Calculated properties

At the r²SCAN+rVV10 level, the band of the antisymmetric deformation of CH3 bonded to Si (6 modes per cell) at the reacting site before the step O-SiMe3* + Sn(NMe2)4 → O-Sn(NMe2)3* + SiMe3(NMe2) (earlier: SiMe3(NMe2) binds at O-H and loses NMe2 as HNMe2) on (101)-oriented alpha-cristobalite SiO₂ with 4.9 Q3 Si-OH surface sites per nm² (simulation cell of 1.6 nm²) (remark: such values missed their lab check in r2SCAN+rVV10) shows a lowest harmonic normal-mode frequency within the band of 1434 cm^-1, a highest harmonic frequency in the band of 1465 cm^-1, a harmonic wavenumber for polarization perpendicular to the surface of 1460 cm^-1 and an infrared absorption wavenumber (harmonic approx., in-plane field) of 1449 cm^-1.